DFT results

Compound & Symmetry & Functional & Volume [Å³/atom] \\
\hline
Sr8Bi3SbO2 & #38 & MACE-MPA-0 (machine-learned potential) & 31.8 \\
RbSbO2 & #15 & r2SCAN & 21.1 \\
Zn4Si3GeO12 & #2 & r2SCAN & 8.5 \\
BaCa3Pd & #194 & PET-MAD-S 1.6 (machine-learned potential) & 39.8 \\
CaInO2Cl & #12 & PBEsol & 18.0 \\
Pd3Au3InSb & Pm & LDA & 16.8 \\
LaPdAl2Ge & #5 & SevenNet-0 (machine-learned potential) & 20.1 \\
Na3LiB4C4 & P-6m2 & PBEsol & 9.1 \\
CsRb3Ni2Bi4 & #38 & PBEsol & 35.4 \\
Tl2TiO3 & Pnma & PBEsol & 19.6 \\
InAlSeS & #8 & r2SCAN & 27.5 \\
Hf4ZrS5Se5 & #8 & MACE-MPA-0+D3(BJ) (machine-learned potential) & 22.9 \\